Calculated properties

We ran PBEsol on ZnIn2SnO6 in R3 (+2.4% uniaxial strain along [0001], other dimensions held) (remark: without LO-TO splitting) and found that its top zone-centre optical mode is 592 cm-1.

We ran HSE06+D3 on NOBrF4 in I4cm (under an applied pressure of 3 GPa) (remark: without LO-TO splitting) and found that its top zone-centre optical mode is 2470 cm-1.